DFT results

r²SCAN run on alpha-quartz SiO2 (P3221), As on Si's site next to B on Si's site (remark: the host may rearrange around As_Si–B_Si(-2)) finished: metastable double acceptor level (2−/1−) above Ev = 4.43 eV
r²SCAN run on Ru5Pt (P-62m), (10-11) surface plane, top layer Ru, then Pt finished: work function = 4.66 eV
DD-RSH-CAM run on MgGeTe2 (R-3m), H at an interstitial site finished: transition level (1−/1+) above Ev = 0.19 eV, transition level (1−/1+) below Ec = 0.31 eV
r2SCAN with HSE06 band edges run on Bi2W2O9 (Pbcn), W self-interstitial (remark: further charges may be stable) finished: number of unpaired electrons in the 0 charge state = 0.00
r²SCAN run on Ti5Ga3 (P63/mcm), (10-10) surface plane, top layer Ga, then Ti finished: mean tensile surface stress (τ11 + τ22)/2 = 2.3 N/m
r²SCAN run on CrB-type vanadium monoboride, (010) surface plane, top layer V, then B finished: work function = 3.81 eV
r2SCAN+rVV10 with HSE06 band edges run on HgCd2S3 (Cmc21), S on Hg's site, in the growth that favours it most (remark: further charges may be stable) finished: defect formation energy at mid-gap = 1.83 eV
r²SCAN run on CaCo2Ga3 (Cmcm), (110) surface plane, top layer Ga, then Ca finished: outward relaxation of surface Ga atoms relative to the slab center = -0.19 Å
r²SCAN run on In0.75Y0.25TaO4 (P2/c), random alloy finished: alloy mixing energy E_mix = 11.0 meV/atom, Ω (regular solution model) = 0.350 eV per shared site, calculated density = 7.97 g/cm3, departure of the cell volume from Vegard's law (positive if larger) = 1.0 %
HSE06 run on AgAl0.1Ga0.9O2 (R-3m), random alloy finished: calculated bandgap energy = 2.11 eV
r²SCAN run on spinel tricobalt tetrasulfide, (100) surface plane, top layer a half layer of Co, then 2 S finished: mean tensile surface stress (τ11 + τ22)/2 = -0.4 N/m
r2SCAN with HSE06 band edges run on RbCu2VS4 (Ama2), Mo atom occupying a vanadium lattice site, growth conditions giving the lowest defect formation energy (remark: further charges may be stable) finished: defect formation energy at mid-gap = 0.20 eV